Computed values

HISS predicts that a vacant In site close to the coherent, pseudomorphic In0.5Ga0.5As/InP(001) interface (0.8 Å into InP from interface no. 1, site having 2 As and 2 P atoms as bonding partners) (remark: one site in one model; the same calculation in HSE06 missed its lab check) has an E(-2/-3) − EV, with EV of In0.5Ga0.5As of 0.78 eV.

RPBE + harmonic transition-state theory on rescaled rev-vdW-DF2 geometries and vibrations predicts that C out-diffusion at the (0001) face of ferromagnetic cobalt (areal density 2.1 C atoms/nm², from the strongest binding site no more than 2.15 Å below the surface to the strongest one on it) (remark: the same calculation in rev-vdW-DF2 missed its lab check) has a base-10 logarithm of the rate constant in s⁻¹ at 200 °C of 2.8, a base-10 logarithm of the rate constant in s⁻¹ at 300 °C of 4.6 and a base-10 logarithm of the rate constant in s⁻¹ at 400 °C of 5.9.

PBEsol on HSE06 geometries gives a Mo_Si center in 3C-silicon carbide (F-43m, No. 216) (3C polytype, charge 0, spin 1, about Td symmetry, nucleus: Si with 4 C at 1.87 to 1.89 Å, 3.12 Å from the atom with the most spin, mean of 12 alike) a Voronoi spin population of the atom of 0.021 electrons.

LAK with a full core hole on r2SCAN geometries gives an O atom (neighbours Ga at 1.83 Å (which has 4 O), Ga at 1.85 Å (4 O), In at 2.53 Å (6 O); 2.79 Å from the defect) at an O vacancy (charge +2; the missing O was bonded to 1 In and 3 Ga; nearest metals Ga at 1.8 Å, Ga at 2.3 Å, In at 2.8 Å, Ga at 3.2 Å and Ga at 3.5 Å) in amorphous In-Ga-O with In:Ga = 1:2 (remark: such values missed their lab check; a learned potential made the glass) an O K-edge absorption onset shift relative to the same atom without the defect of -0.26 eV and an O K-edge absorption centroid shift relative to the same atom without the defect of -0.06 eV.

HSE06 + transition-state theory with r2SCAN prefactors predicts that oxygen vacancy (V_O) in amorphous indium zinc oxide with In:Zn = 1:2 (156-atom supercell, sample 1) (remark: a learned potential made the glass; not checked against measurements) has a log10(D [cm²/s]) (q = +2, T = 100 °C) of -18.9, a log10(D [cm²/s]) (q = +2, T = 200 °C) of -15.2 and a log10(D [cm²/s]) (q = +2, T = 300 °C) of -12.8.

ωB97X-D3(BJ) gives gas-phase SiHCl3 oxidative addition at (TMM)Ru(CO)2 forming (TMM)RuH(SiCl3)(CO)2 (tmm: trimethylenemethane) an atomic charge of Ru in the first reactant from Hirshfeld population analysis of 0.34 e, a Si–H bond length (reacting bond, second reactant) of 1.47 angstrom, a BO_Mayer(Si–H) of the reacting bond in reactant 2 of 0.94 and a charge on the silicon centre in the second reactant by Hirshfeld partitioning of 0.35 e.

ωB97X-D3(BJ) gives a reaction intermediate along the gas-phase insertion pathway from RhCl3 and SiHCl to Rh(SiHCl2)Cl2 (singlet spin state, old bonds retained alongside the new) a Hirshfeld fragment charge (first reactant) of -0.19 e.

HSE06 ΔSCF on r2SCAN geometries predicts that a Zn atom (neighbours O at 1.92, 2.00 and 2.05 Å; H at 1.69 Å; nearest metal Zn at 3.03 Å; 1.69 Å from the defect) at an O vacancy holding one H (charge +1; as H on metal; the missing O was bonded to 1 Ga and 3 Zn; nearest metals Zn at 1.8 Å, Zn at 1.8 Å, Zn at 2.2 Å, Ga at 2.7 Å and Zn at 3.3 Å) in amorphous mixed oxide of indium, gallium and zinc in the atomic proportions 1:1:2 (remark: not checked against measurements; a learned potential made the glass; without the cell's charged background, about 0.2 eV higher per unit of positive charge) has a Zn 2p core-level shift (CLS) from the mean Zn binding energy in the pristine film of 0.24 eV.